Simulation summary

compound & case & method & remark & result \\
\hline
atomic F on the mixed Co/Si-terminated CoSi$_{2}$(110) surface & - & optB88-vdW//rev-vdW-DF2 & the same calculation in rev-vdW-DF2 missed its lab check & adsorption energy E$_{ads}$ (negative = bound) -5.07 eV; energy of formation from HF(g) and H$_{2}$(g) -1.28 eV \\
CoCp2 adsorbed on amorphous Al2O3 with 7.2 F per nm² & coverage 0.90 per nm², intact & HSE06-D3//r2SCAN+rVV10 & not checked against measurements; one small patch, and a learned potential made the glass; the surface is metastable, as it has a lower form & adsorption energy (negative if bound) -1.29 eV \\
O$_{2}$* on Ir(111) with C5H5 preadsorbed at 1.2 nm⁻² & 1.61 nm² cell & r2SCAN+rVV10//rev-vdW-DF2 & the same calculation in rev-vdW-DF2 missed its lab check on clean surfaces & adsorption energy E$_{ads}$ (negative = bound) -1.58 eV \\
Cl/Al$_{3}$Ti(110) (adatom, Al-terminated surface, preadsorbed C at 8.6 nm⁻²) & 1.4 nm² cell & r2SCAN+rVV10//rev-vdW-DF2 & the same calculation in rev-vdW-DF2 missed its lab check on clean surfaces; the surface itself rearranges; the layer rearranges into a lower form than its reference; may include a further rebuilding of the surface & adsorption energy E$_{ads}$ (negative = bound) -4.78 eV; adsorption energy penalty vs. the clean surface (positive = weaker binding) -1.04 eV \\
CO adsorbed on bare anatase TiO2(001) & coverage 0.78 per nm², intact & r2SCAN+rVV10 & the real surface's reconstruction is left out; the surface is metastable, as it has a lower form; a bond of the surface opens & adsorption energy (negative if bound) -1.55 eV \\
AlCl2I adsorbed on Al-terminated D023-ZrAl3(110) & - & RPBE//rev-vdW-DF2 & the same calculation in rev-vdW-DF2 missed its lab check & adsorption energy E$_{ads}$ (negative = bound) -1.43 eV; ΔE$_{form}$ (ref. Al(s), HCl(g), HI(g), H$_{2}$(g)) -4.25 eV \\
CH3CH2I adsorbed on Mo(110) precovered with 5.3 I per nm² & 1.12 nm² cell & optB88-vdW//rev-vdW-DF2 & the same calculation in rev-vdW-DF2 missed its lab check on clean surfaces & adsorption energy E$_{ads}$ (negative = bound) -0.77 eV; adsorption energy penalty vs. the clean surface (positive = weaker binding) 0.64 eV \\
CH3 adsorbed on Al/Rh-terminated RhAl(110) precovered with 15.8 Al per nm² & 1.01 nm² cell & r2SCAN+rVV10//rev-vdW-DF2 & the same calculation in rev-vdW-DF2 missed its lab check on clean surfaces; the surface itself rearranges & adsorption energy E$_{ads}$ (negative = bound) -2.13 eV; adsorption energy penalty vs. the clean surface (positive = weaker binding) -0.23 eV \\
Al(CH$_{3}$)$_{3}$ on the (111) surface of platinum & - & RPBE//rev-vdW-DF2 & the same calculation in rev-vdW-DF2 missed its lab check; a bond is so stretched that an adsorbate may be little more than its pieces & adsorption energy E$_{ads}$ (negative = bound) -1.35 eV; E$_{form}$ (ref. Al(s), CH$_{4}$(g), H$_{2}$(g)) 0.75 eV \\
TMCS on bare Re(0001) & coverage 0.95 per nm², intact & rev-vdW-DF2 & the same calculation in r2SCAN+rVV10 missed its lab check; at best metastable, as a reacted form is lower in r2SCAN+rVV10 & adsorption energy (negative if bound) -0.68 eV \\
HCl adsorbed on the Si-terminated Mo$_{3}$Si(110) surface pre-covered by 11.8 O nm⁻² & 1.35 nm² cell & RPBE//rev-vdW-DF2 & the same calculation in rev-vdW-DF2 missed its lab check on clean surfaces; the surface itself rearranges; an adsorbed state may be short-lived; the layer has a lower arrangement that the search missed & adsorption energy E$_{ads}$ (negative = bound) 0.10 eV; adsorption energy penalty vs. the clean surface (positive = weaker binding) -0.02 eV \\
Ti(N(CH3)2)2Cl2 adsorbed on Al-terminated γ-TiAl(110) precovered with 6.6 H per nm² & 1.37 nm² cell & rev-vdW-DF2 & this method missed its lab check on clean surfaces; the layer rearranges into a lower form than its reference & adsorption energy E$_{ads}$ (negative = bound) -2.60 eV; adsorption energy penalty vs. the clean surface (positive = weaker binding) -0.28 eV \\
Co(tmeda)Cl2 adsorbed on Co/Si-terminated CoSi(100) precovered with 5.1 CH3 per nm² & 1.56 nm² cell, tmeda: tetramethylethylenediamine & rev-vdW-DF2 & this method missed its lab check on clean surfaces & adsorption energy E$_{ads}$ (negative = bound) -1.94 eV; adsorption energy penalty vs. the clean surface (positive = weaker binding) 1.78 eV \\
ZrCl4 adsorbed on amorphous Si3N4 with 4.3 F and 4.3 NH per nm² & coverage 0.86 per nm², intact & r2SCAN+rVV10 & not checked against measurements; one small patch, and a learned potential made the glass; the surface is metastable, as it has a lower form & adsorption energy (negative if bound) -0.97 eV \\
SiH$_{2}$I$_{2}$ adsorbed on CsCl-type RuSi(110), Ru/Si termination, Cl precoverage 7.2 nm⁻² & 0.97 nm² cell & RPBE//rev-vdW-DF2 & the same calculation in rev-vdW-DF2 missed its lab check on clean surfaces; the layer rearranges into a higher form than its reference, and a lower one may exist; an adsorbed state may be short-lived & adsorption energy E$_{ads}$ (negative = bound) 0.66 eV \\
BMe3 adsorbed on Si(111), with one H on each top Si atom & coverage 0.87 per nm², intact & HSE06-D3//r2SCAN+rVV10 & not checked against measurements & adsorption energy (negative if bound) -0.34 eV \\
ZnEt2 adsorbed on 4H-SiC(000-1), with one H on each top C atom & coverage 1.02 per nm², intact & rev-vdW-DF2//r2SCAN+rVV10 & not checked against measurements & adsorption energy (negative if bound) -0.45 eV \\
CH$_{3}$NC(CH$_{3}$)NCH$_{2}$ on the (111) surface of copper & - & optB88-vdW//rev-vdW-DF2 & the same calculation in rev-vdW-DF2 missed its lab check & adsorption energy E$_{ads}$ (negative = bound) -1.55 eV; E$_{form}$ (ref. CH$_{4}$(g), NH$_{3}$(g), H$_{2}$(g)) 4.47 eV \\
SiH2(NHtBu)2 adsorbed on bare GaAs(110) & coverage 0.55 per nm², intact & ωB97M-V//r2SCAN+rVV10 & the same calculation in r2SCAN+rVV10 missed its lab check & adsorption energy (negative if bound) -1.34 eV \\
AlI adsorbed on Al-terminated θ-CuAl2(001) precovered with 15.7 Al per nm² & 1.46 nm² cell & RPBE//rev-vdW-DF2 & the same calculation in rev-vdW-DF2 missed its lab check on clean surfaces; the surface itself rearranges & adsorption energy E$_{ads}$ (negative = bound) -1.66 eV; adsorption energy penalty vs. the clean surface (positive = weaker binding) -0.15 eV \\
Si(OEt)4 adsorbed on Si0.5Ge0.5(100), with OH on each dimer's Si and H on its Ge, on alternate sides of the row & coverage 0.82 per nm², intact & HSE06-D3//r2SCAN+rVV10 & not checked against measurements; one random arrangement of the alloy & adsorption energy (negative if bound) -1.09 eV \\
AlCl3/RuAl(100) (Al-terminated) with 2.5 EtCp/nm² preadsorbed & surface cell area 1.61 nm² & rev-vdW-DF2 & this method missed its lab check on clean surfaces; the search may have missed a lower arrangement of the layer & adsorption energy E$_{ads}$ (negative = bound) -1.74 eV \\
CH$_{3}$ adsorbed on the I-precovered (5.6 nm⁻²), Si-terminated (112) surface of tetragonal MoSi$_{2}$ & 1.24 nm² cell & RPBE//rev-vdW-DF2 & the same calculation in rev-vdW-DF2 missed its lab check on clean surfaces; the surface itself rearranges; the search may have missed a lower arrangement of the layer & adsorption energy E$_{ads}$ (negative = bound) -1.18 eV; adsorption energy penalty vs. the clean surface (positive = weaker binding) 1.31 eV \\
CH3OH adsorbed on Ru(10-15) precovered with 8.9 CO per nm² & 1.35 nm² cell & r2SCAN+rVV10//rev-vdW-DF2 & the same calculation in rev-vdW-DF2 missed its lab check on clean surfaces; the search may have missed a lower arrangement of the layer & adsorption energy E$_{ads}$ (negative = bound) -1.23 eV; adsorption energy penalty vs. the clean surface (positive = weaker binding) -0.03 eV \\
W(NtBu)2(NMe2)2 adsorbed on fluorinated bixbyite Y2O3(111), with 3.1 bridging F per nm² & coverage 0.52 per nm², intact & RPBE-D3//r2SCAN+rVV10 & not checked against measurements & adsorption energy (negative if bound) -1.52 eV \\
HN(CH3)2 adsorbed on Sc/Si-terminated ScSi(010) (axes c < a < b) & - & rev-vdW-DF2 & this method missed its lab check & adsorption energy E$_{ads}$ (negative = bound) -1.18 eV; E$_{form}$ (ref. CH$_{4}$(g), NH$_{3}$(g), H$_{2}$(g)) 0.72 eV \\
NH$_{3}$ adsorbed on Rh(211) precovered with hexafluoroacetylacetonate at 1.7 per nm² & 1.78 nm² cell, hfac: hexafluoroacetylacetonate & RPBE//rev-vdW-DF2 & the same calculation in rev-vdW-DF2 missed its lab check on clean surfaces; the layer has a lower arrangement that the search missed; the search may have missed a lower arrangement of the layer & adsorption energy E$_{ads}$ (negative = bound) -1.02 eV \\
atomic N adsorbed on AlN(10-10), with one NH2 on each top Al and one H on each top N & coverage 1.08 per nm² & rev-vdW-DF2//r2SCAN+rVV10 & not checked against measurements; at best metastable, as a reacted form is lower in r2SCAN+rVV10 & adsorption energy (negative if bound) -0.23 eV; E$_{ad}$ referenced to 0.5 N$_{2}$ 4.93 eV \\
aniline adsorbed on bare WC(0001), ending in W & coverage 1.14 per nm², intact & r2SCAN+rVV10 & this method missed its lab check & adsorption energy (negative if bound) -3.31 eV \\
BCl3 adsorbed on fluorinated monoclinic ZrO2(001), with 7.5 bridging F per nm² & coverage 0.93 per nm², intact & RPBE-D3//r2SCAN+rVV10 & not checked against measurements; partly dissociated, with a bond stretched by over 18% & adsorption energy (negative if bound) -0.82 eV \\
WF$_{6}$ adsorbate on NH$_{2}$-modified α-cristobalite SiO$_{2}$(101) (NH$_{2}$: 4.9 nm⁻²) & coverage 0.61 per nm², intact & ωB97M-V//r2SCAN+rVV10 & not checked against measurements; the surface is metastable, as it has a lower form & adsorption energy (negative if bound) -0.89 eV \\
Ni(iPr-dad)2 adsorbed on Ni/Si-terminated NiSi(111) precovered with 3.9 I per nm² & 1.54 nm² cell, iPr-dad: 1,4-diisopropyl-1,4-diazabutadiene & r2SCAN+rVV10//rev-vdW-DF2 & the same calculation in rev-vdW-DF2 missed its lab check on clean surfaces & adsorption energy E$_{ads}$ (negative = bound) -1.30 eV \\